crystal & case & method & remark & result \\
\hline
free-standing (011) slab of polar orthorhombic (Pca21) HfO$_2$ with 8 cation layers & polar c axis, 1 O replaced with F (2 F per O) on each face of a 37 Å² surface cell & r2SCAN+rVV10 & not checked against measurements; it may have no barrier to the lower form; only metastable & layer-averaged cation Bader charge (cation layer 7, numbered from the positive face of the polarisation) 2.69 e; layer-averaged cation Bader charge (cation layer 8, numbered from the positive face of the polarisation) 2.65 e \\
a free-standing (112) film of 8 cation layers cut from tetragonal (P42/nmc) Hf0.5Zr0.5O2 & indexed on a 3.6 × 3.6 × 5.2 Å cell, Hf and Zr in alternate planes, with 1 × (O replaced by NH) on each face per 37 Å² cell & r2SCAN+rVV10 & not checked against measurements; it may have no barrier to the lower form; sensitive to the arrangement of H; only metastable & ⟨q$_{Bader}$⟩ of cations in cation layer 7 (numbered from the higher-E$_{vac}$ side) 2.61 e; ⟨q$_{Bader}$⟩ of cations in cation layer 8 (numbered from the higher-E$_{vac}$ side) 2.58 e \\
free-standing (101) slab of polar orthorhombic (Pca21) ZrO$_2$ with 12 cation layers & polar along c, each face carrying 3 H$_2$O per 37 Å² cell, with 1 H⁺ fewer on the positive face and 1 more on the negative face & r2SCAN+rVV10 & not checked against measurements & layer-averaged cation Bader charge (cation layer 7, numbered from the positive face of the polarisation) 2.68 e; layer-averaged cation Bader charge (cation layer 8, numbered from the positive face of the polarisation) 2.68 e; layer-averaged cation Bader charge (cation layer 9, numbered from the positive face of the polarisation) 2.68 e; layer-averaged cation Bader charge (cation layer 10, numbered from the positive face of the polarisation) 2.68 e; layer-averaged cation Bader charge (cation layer 11, numbered from the positive face of the polarisation) 2.68 e; layer-averaged cation Bader charge (cation layer 12, numbered from the positive face of the polarisation) 2.68 e \\